Calculated properties

| Compound | Space group | System | Functional | Remark | Result |
|---|---|---|---|---|---|
| ZrRhPdCu | Pmmm | on the lattice of ZrRhPdAu | DFT-HSE06 | without LO-TO splitting | ω$_{max}$(Γ) 180 cm-1 |
| ZrSe2 | R-3m | +1.5% biaxial strain in the (0001) plane | HSE06+D3 | - | volume per atom 27.3 Å3/atom |